Task: estimate the PBEsol result for ScInN2 (space group R-3m) (at 3 GPa).
Answer: volume 11.6 Å³/atom